DFT results

compound & space group & case & functional & electron work function [eV] \\
\hline
W$_3$Mo$_4$ & C2/m & (110) surface plane, 12.9 Å film & optB88-vdW & 4.59 \\
AgIn & P-6m2 & (11-20) surface plane, 6.5 Å film & r2SCAN & 4.13 \\